Computed values

Calculations on orthorhombic Ca2Ga2O5(110) covered by hexagonal tantalum diboride (0001) with r2SCAN+rVV10 (remark: this method failed a lab check: work of separation) yield an interfacial work of separation of 1.83 J/m^2.
With r2SCAN+rVV10, we obtain for the niobium carbide (100)/tungsten diselenide monolayer junction an unrelaxed interfacial cleavage energy of 0.536 J/m^2, a monolayer–substrate separation of 3.18 angstrom, a contact work function of 3.71 eV and a ΔE_vac on adding the sheet of 0.143 eV.
Calculations on W2CuAl5 [P4/mmm] with DFT (r2SCAN) yield a mean atomic volume of 14.5 Å³ per atom.
Calculations on a tin contact on InAlP2(001) with DFT (r2SCAN) yield an interface energy E_int of 0.436 J/m^2.
With DFT (r2SCAN), we obtain for hexagonal Nb3AsTe3 [P6_3/m] a mean atomic volume of 24.4 Å³ per atom.
With r2SCAN+rVV10, we obtain for orthorhombic lanthanum indate (100) covered by cubic aluminum phosphide (100) an interfacial work of separation of 1.57 J/m^2, a minimum atom–atom distance between film and substrate of 1.75 angstrom and an interface dipole Δ of 1.55 eV.
Calculations on orthorhombic Ag2BaSnS4(001) covered by fcc silver(110), lattice match 2 with r2SCAN+rVV10 yield a minimum atom–atom distance between film and substrate of 2.57 angstrom and an interface dipole Δ of -0.252 eV.
With r2SCAN+rVV10 with HSE06 band edges, we obtain for monolayer molybdenum diselenide stacked on monolayer germanium selenide a ΔEc (MoSe2 relative to GeSe) of -0.602 eV.
Calculations on tetragonal copper gallium sulfide (101) covered by tetragonal SrCu2O2(101) with r2SCAN+rVV10 yield an interfacial work of separation of 1.55 J/m^2, a minimum atom–atom distance between film and substrate of 1.85 angstrom and an interface dipole Δ of -2.67 eV.
With r2SCAN+rVV10, we obtain for titanium dioxide (110) (P4_2/mnm) covered by cubic boron phosphide (110) an interfacial work of separation of 0.744 J/m^2, a minimum atom–atom distance between film and substrate of 1.46 angstrom and an interface dipole Δ of -0.0219 eV.
With r2SCAN+rVV10 with HSE06 band edges, we obtain for the orthorhombic calcium zirconate (100)/cubic gallium nitride (110) heterojunction a ΔEv (CaZrO3 relative to GaN) of -1.93 eV and a ΔEc (CaZrO3 relative to GaN) of 0.701 eV.
With r2SCAN+rVV10 with HSE06 band edges, we obtain for the wurtz-stannite copper zinc silicon sulfide (010)/cubic hafnium oxide (111) heterojunction a ΔEv (Cu2ZnSiS4 relative to HfO2) of 2.30 eV and a ΔEc (Cu2ZnSiS4 relative to HfO2) of -0.436 eV.
With r2SCAN+rVV10, we obtain for rhombohedral antimony(0001) covered by cubic cobalt aluminide (110) an interfacial work of separation of 1.61 J/m^2, a minimum atom–atom distance between film and substrate of 2.43 angstrom and a ΔΦ (CoAl relative to Sb) of 0.721 eV.
Calculations on cubic silicon(111) covered by cubic sodium selenide (110), lattice match 2 with r2SCAN+rVV10 yield a minimum atom–atom distance between film and substrate of 2.42 angstrom.
Calculations on trigonal hafnium disulfide (0001) covered by tetragonal InPS4(100) with r2SCAN+rVV10 yield an interfacial work of separation of 0.147 J/m^2, a minimum atom–atom distance between film and substrate of 3.34 angstrom and an interface dipole Δ of -0.0499 eV.
When the interface of SiC with ZrO2 is measured, the conduction band offset is 1.6 eV (ZrO2's edge is the higher, film, SiC is 4H polytype). With r2SCAN+rVV10 with HSE06 band edges, we obtain for P42/nmc ZrO2(100) on F-43m SiC(110) a ΔEv (ZrO2 relative to SiC) of -3.39 eV and a ΔEc (ZrO2 relative to SiC) of 0.0826 eV.